PbSi3C3Sn (Pm)
functional: GGA-PBEsol
DOS near EF (about ±0.2 eV): 0.278 states/eV per atom

HfSnSe2Te2 (P-3m1), under uniaxial strain of -3.6% in the [0001] direction, other dimensions fixed
functional: r²SCAN
DOS near EF (about ±0.2 eV): 0.138 states/eV per atom